First-principles data

formula, functional, remark, "enthalpy of activation at 298 K (singlet pathway, from separated reactants) [kJ mol⁻¹]"
the gas-phase ligand exchange SnCl4 + SiH3N(CH3)2 → Sn(N(CH3)2)Cl3 + SiH3Cl, r²SCAN-D4//ωB97X-D3(BJ), not checked against measurements, 25.8